Simulation summary

Calculations on Sc-site vanadium (next to 4 As and 2 Se) in Sc5As2Se2 in Cmce (1-in-20 replacement) with r²SCAN+SOC (remark: doubtful: it includes the strain energy of another functional's geometry) yield an energy of substitution of 1.35 eV.